Within ωB97M-V/SMD//B3LYP-D4, the aqueous cleavage of the Si-N bond of Si(NH2)(OH)2-NH2 (a cluster model of silicon nitride) by H2PO4⁻ (3 further explicit waters, etchant at 1 mol/L, associative path) (remark: this method missed its lab check; ωB97M-V's Si-N barriers are far below those from measured etch rates) is found to have a gas-phase electronic energy term in the Gibbs free energy barrier ΔG‡ at 25 °C of 45.5 kJ mol⁻¹, a continuum solvation contribution to the Gibbs energy of activation at 25 °C of -82.5 kJ mol⁻¹, a zero-point vibrational energy (ZPVE) contribution to the Gibbs energy of activation at 25 °C of 13.2 kJ mol⁻¹, a thermal contribution to the activation enthalpy (excluding zero-point energy) at 25 °C of -1.8 kJ mol⁻¹ and a −TΔ‡S (25 °C) of 53.3 kJ mol⁻¹.

the oxidation of the Ge–Si bond in SiGe (modeled by the cluster Ge(SiH3)2(OH)-SiH3) by H2O2 combined with NH3 in aqueous solution (3 extra explicit H2O, preassociated etchant at 1 mol/L, multistep oxidation) was studied in ωB97M-V/SMD//B3LYP-D4 (remark: this method missed its lab check; ωB97M-V's barriers for Ge and SiGe are far above those from measured etch rates), where its gas-phase electronic energy term in the Gibbs free energy barrier ΔG‡ at 25 °C equals -19.7 kJ mol⁻¹, its continuum solvation contribution to the Gibbs energy of activation at 25 °C equals 5.3 kJ mol⁻¹, its zero-point vibrational energy (ZPVE) contribution to the Gibbs energy of activation at 25 °C equals 10.1 kJ mol⁻¹, its thermal contribution to the activation enthalpy (excluding zero-point energy) at 25 °C equals -2.1 kJ mol⁻¹ and its −TΔ‡S (25 °C) equals 62.1 kJ mol⁻¹.